formula & space group & case & functional & result \\
\hline
YBa2NbO6 & P4/mmm & - & GGA-PBE & formation energy -3.0 eV atom⁻¹ \\
CeRhCd2In3 & P-4m2 & +1% biaxial strain in the (100) plane & PET-OMat-S (machine-learned potential) & cell volume per atom 24 Å^3/atom \\
cubic NiAg & Pm$\bar{3}$m & - & EAM (force field) & cell volume per atom 14 Å^3/atom \\
trigonal Zr$_{2}$WMo$_{3}$N$_{6}$ & P3m1 & +1% isotropic strain within the (11$\bar{2}$0) plane & PET-OMat-S (machine-learned potential) & ΔE vs. the undeformed cell 4.339 meV/atom; mean in-plane normal stress in the tension-positive convention 6.260 GPa \\
TaVO5 & Pmn21 & +3% biaxial strain in the (100) plane & PBEsol0 & calculated band gap 4.0 eV \\
monoclinic TiSnSi$_{2}$O$_{8}$ & C2 & - & MACE-MPA-0+D3(BJ) (machine-learned potential) & lowest q = 0 optical phonon frequency ν$_{opt}$ (minus sign if imaginary) 52.04 1/cm \\
Sb$_{2}$Te$_{3}$ & - & free-standing 2D crystal, uniaxial strain ε$_{yy}$ = +4%, y in-plane and ⊥ shortest lattice vector & PBE+D3(BJ) & ionization energy 4.8 eV \\
cubic Pb$_{2}$TiRuO$_{6}$ & Fm$\bar{3}$m & lattice fixed to that of Ba$_{2}$TiRuO$_{6}$ & GGA-PBE & net magnetization 0.2 μ_B/atom \\